Computed values

SrBiSbO$_{6}$ (space group P312) by r2SCAN -> aggregate compressional wave velocity V$_{P}$ 4.898 km/s, transverse acoustic velocity v$_{T}$ in polycrystalline form 2.638 km/s, elastic Debye temperature θ$_{D}$ 353.3 K
zinc-blende aluminium phosphide (space group F$\bar{4}$3m) by SevenNet-l3i5 (machine-learned potential) -> aggregate compressional wave velocity V$_{P}$ 7.818 km/s, transverse acoustic velocity v$_{T}$ in polycrystalline form 4.236 km/s, elastic Debye temperature θ$_{D}$ 511.8 K; vs measured: Debye temperature = 687 K (300 K)